Formula & Symmetry & Case & Theory & Remark & Formation energy [eV] \\
\hline
SnTe (tin monotelluride) & R$\bar{3}$m & neutral point defect Sn$_\text{Te}$, (0001) biaxial strain ε = +0.75%, 32-atom cell, Te-rich limit & AM05 & - & 1.88 \\
hcp rhenium & P6$_3$/mmc & neutral point defect V$_\text{Re}$, 36-atom cell, μ$_i$ = μ$_i$(pure element) & MACE-MPA-0 (machine-learned potential) & - & 3.20 \\
W2S2SeTe & P3m1 & neutral Te vacancy, 24-atom cell, from the pure elements & r2SCAN+D3(BJ) & - & 1.75 \\
HfGe2Si3N8 & C2 & neutral Ge vacancy, 28-atom cell, from the pure elements & PET-OMat-S (machine-learned potential) & - & 5.05 \\
BiSbSeTe$_2$ & - & neutral point defect Sb$_\text{Bi}$ in a sheet, 35-atom cell, μ$_i$ = μ$_i$(pure element) & WC & doubtful: it includes the strain energy of another functional's geometry & 0.26 \\
Li4CuCoO4 & P2/m & neutral Co-on-Cu antisite, 40-atom cell, from the pure elements & DFT (PBE) & doubtful & -0.20 \\
ordered Mg$_{0.5}$Zn$_{0.5}$S$_{0.75}$Se$_{0.25}$ & P3m1 & neutral point defect Se$_\text{S}$ (next to 3 Mg and 1 Zn), 32-atom cell, μ$_i$ = μ$_i$(pure element) & optB88-vdW & doubtful: it includes the strain energy of another functional's geometry & 0.78 \\
Ga$_2$Al$_2$GeO$_8$ & Cm & neutral point defect V$_\text{Ga}$ (4-fold site), 26-atom cell, μ$_i$ = μ$_i$(pure element) & DFT (PBEsol) & - & 9.53 \\
GeSb$_2$Se$_2$Te$_2$ & R3m & neutral point defect V$_\text{Se}$ (6-fold site), 28-atom cell, μ$_i$ = μ$_i$(pure element) & DFT (PBE) & doubtful: it includes the strain energy of another functional's geometry & 1.61 \\
Ba (barium metal) & Im$\bar{3}$m & neutral point defect V$_\text{Ba}$, 32-atom cell, μ$_i$ = μ$_i$(pure element) & optB88-vdW & doubtful: it includes the strain energy of another functional's geometry & 1.08 \\
ordered Sc$_{0.25}$In$_{0.25}$Al$_{0.5}$N & R3m & neutral point defect V$_\text{N}$ (next to 3 Al and 3 Sc), 32-atom cell, μ$_i$ = μ$_i$(pure element) & DFT (PBE) & - & 3.97 \\
TiNbC$_2$ & P4/mmm & neutral point defect Ti$_\text{Nb}$, 32-atom cell, μ$_i$ = μ$_i$(pure element) & PET-OMat-S (machine-learned potential) & - & -0.73 \\
Pd$_3$AuSn$_2$ & P$\bar{3}$m1 & neutral point defect V$_\text{Pd}$ (14-fold site), 36-atom cell, μ$_i$ = μ$_i$(pure element) & PET-OMat-S (machine-learned potential) & - & 0.72 \\
ordered Sn$_{0.25}$Si$_{0.25}$Ge$_{0.5}$ & P1 & neutral point defect V$_\text{Sn}$ (site 3 of 3), 24-atom cell, μ$_i$ = μ$_i$(pure element) & WC & doubtful: it includes the strain energy of another functional's geometry & 2.54 \\
Nb5C2N3 & P-6m2 & neutral N vacancy (site 2 of 2), 40-atom cell, from the pure elements & PET-MAD-S 1.6 (machine-learned potential) & - & 3.78 \\
ordered Ge$_{0.5}$Si$_{0.5}$O$_2$ & Cmmm & neutral point defect V$_\text{Ge}$, 24-atom cell, μ$_i$ = μ$_i$(pure element) & r2SCAN+rVV10 & doubtful: it includes the strain energy of another functional's geometry & 11.81 \\
Nb$_3$Ga$_2$ & P4/mbm & neutral point defect V$_\text{Ga}$, 30-atom cell, Ga-rich growth conditions & DFT (PBEsol) & - & 3.52 \\
rock-salt hafnium mononitride & Fm$\bar{3}$m & neutral point defect V$_\text{N}$, 32-atom cell, Hf-rich growth conditions & PET-OMat-S (machine-learned potential) & - & -0.24 \\
NiBrI & R3m & neutral I-on-Br antisite, 24-atom cell, from the pure elements & SevenNet-l3i5 (machine-learned potential) & doubtful: it includes the strain energy of another functional's geometry & 0.43 \\
Sn$_2$Si$_5$Ge$_7$ & Imm2 & neutral point defect Si$_\text{Sn}$, 28-atom cell, μ$_i$ = μ$_i$(pure element) & DFT (PBE) & doubtful: it includes the strain energy of another functional's geometry & -0.33 \\
ScSb3Se4Te2 & Cm & neutral Sb vacancy (site 2 of 3), 30-atom cell, from the pure elements & r2SCAN+D3(BJ) & - & 1.89 \\
zeta-Fe2N-type tungsten semicarbide & - & neutral point defect V$_\text{W}$, 24-atom cell, W-rich growth conditions & DFT (r2SCAN) & doubtful: it includes the strain energy of another functional's geometry & 1.48 \\
WZrS$_3$Se & P3m1 & neutral point defect S$_\text{Se}$, 24-atom cell, μ$_i$ = μ$_i$(pure element) & r2SCAN+D3(BJ) & - & -0.37 \\
L10 MnPd & - & neutral point defect Mn$_\text{Pd}$, 32-atom cell, Pd-rich growth conditions & DFT (PBE) & - & 1.82 \\
Cu2GaAlS4 & I-4 & neutral Cu vacancy (site 1 of 2), under +2.25% of biaxial strain in the (001) plane, 32-atom cell, from the pure elements & DFT (PBE) & - & 0.78 \\
ordered W$_{0.5}$Mo$_{0.5}$C & Pmm2 & neutral point defect V$_\text{C}$ (next to 4 Mo and 2 W), 32-atom cell, μ$_i$ = μ$_i$(pure element) & PW91 & doubtful: it includes the strain energy of another functional's geometry & 2.29 \\
ordered In$_{0.5}$Ga$_{0.5}$AlO$_3$ & R3 & neutral point defect V$_\text{In}$, 40-atom cell, μ$_i$ = μ$_i$(pure element) & PW91 & doubtful: it includes the strain energy of another functional's geometry & 7.46 \\
ordered K$_{0.5}$Li$_{0.5}$TaO$_3$ & C2 & neutral point defect V$_\text{Ta}$ (site 1 of 2), 30-atom cell, μ$_i$ = μ$_i$(pure element) & SevenNet-0 (machine-learned potential) & - & 15.39 \\
Sr5Si2Se & P4/mmm & neutral Se-on-Si antisite, 32-atom cell, from the pure elements & DFT (PBEsol) & - & -3.46 \\
ZnO (zinc(II) oxide) & P4$_2$/mnm & neutral point defect V$_\text{O}$, (001) biaxial strain ε = +3%, 32-atom cell, O-rich limit & MACE-MPA-0+D3(BJ) (machine-learned potential) & - & 4.33 \\
BiSbSTe$_2$ & - & neutral point defect Sb$_\text{Te}$ (next to 1 Bi and 2 Sb) in a sheet, 20-atom cell, μ$_i$ = μ$_i$(pure element) & optB86b-vdW & doubtful: it includes the strain energy of another functional's geometry & 1.21 \\
B20 CoSi & P213 & neutral H interstitial, 32-atom cell, Si-rich & DFT (LDA) & doubtful: it includes the strain energy of another functional's geometry & 0.38 \\